Computed values

Task: estimate the HSE06 result for tetragonal Ti4NiAg (P4/mmm).
Answer: atomic volume 15.8 Å³/atom

Task: estimate the LDA result for Zn2LaCu (F-43m).
Answer: near-Fermi-level density of states (DOS, window half-width ≈ 0.2 eV) 0.382 states/eV per atom and ⟨vF⟩ 4.955 10⁵ m/s

Q: What does PBEsol on HSE06 bands+SOC give for trigonal GaAsSiS (P3m1)?
A: The electron mobility (directional average, 300 K) is 65.83 cm²/Vs, the basal-plane electron mobility at 300 K is 55.35 cm²/Vs, the electron mobility (∥ c, 300 K) is 86.81 cm²/Vs, the hole mobility at 300 K averaged over x, y and z is 156.1 cm²/Vs, the μh in the basal plane at 300 K is 52.87 cm²/Vs and the μh along c at 300 K is 362.5 cm²/Vs.

Task: estimate the rev-vdW-DF2 result for orthorhombic BaCaZnSe3 (Cmcm) (remark: doubtful: it includes the strain energy of another functional's geometry).
Answer: ΔHf -1.64 eV per atom